First-principles data

formula	space group	functional	result
Y6FeGa2	P-62m, hexagonal	r²SCAN	nearest neighbours (Y–Fe) 2.95 Å; nearest neighbours (Y–Ga) 2.98 Å
Sc6ZnP2S3	C2/m, monoclinic	r²SCAN	nearest neighbours (Sc–S) 2.59 Å; nearest neighbours (Sc–P) 2.60 Å; nearest neighbours (Sc–Zn) 2.67 Å
Ni5Pt	Cm, monoclinic	r²SCAN	nearest neighbours (Ni–Ni) 2.39 Å; nearest neighbours (Ni–Pt) 2.55 Å
Sr2NiPdGa4	Amm2	r²SCAN	nearest neighbours (Ni–Ga) 2.42 Å; nearest neighbours (Pd–Ga) 2.59 Å; nearest neighbours (Sr–Ni) 3.01 Å; nearest neighbours (Sr–Pd) 3.04 Å
Rb3IrO2	Pnnm	r²SCAN+rVV10	nearest neighbours (Ir–O) 1.89 Å; nearest neighbours (Rb–O) 2.70 Å
Ti4NbMn	C2/m	r²SCAN	nearest neighbours (Ti–Mn) 2.42 Å; nearest neighbours (Nb–Mn) 2.75 Å
Nb2VRu3	Pmma, orthorhombic	r²SCAN	nearest neighbours (V–Ru) 2.52 Å; nearest neighbours (Nb–Ru) 2.65 Å
BaSrGaGeN	P21/m, monoclinic	r²SCAN+rVV10	nearest neighbours (Ga–N) 1.88 Å; nearest neighbours (Ga–Ge) 2.47 Å; nearest neighbours (Ba–N) 2.64 Å; nearest neighbours (Sr–N) 2.72 Å
C4H16Br3CeO4	P-1, triclinic	r²SCAN+rVV10	nearest neighbours (H–O) 0.98 Å; nearest neighbours (H–C) 1.08 Å; nearest neighbours (H–Br) 2.28 Å; nearest neighbours (Ce–O) 2.48 Å
Nb2Mn3Ge	R-3m, rhombohedral	r²SCAN	nearest neighbours (Mn–Mn) 2.48 Å; nearest neighbours (Mn–Ge) 2.52 Å; nearest neighbours (Nb–Ge) 2.91 Å
SrCuP2O7	P21/c, monoclinic	r²SCAN+U	nearest neighbours (P–O) 1.51 Å; nearest neighbours (Cu–O) 1.92 Å; nearest neighbours (Sr–O) 2.50 Å
RbBeVSe3	Cmcm	r²SCAN	nearest neighbours (Be–Se) 2.23 Å; nearest neighbours (V–Se) 2.58 Å; nearest neighbours (Rb–Se) 3.43 Å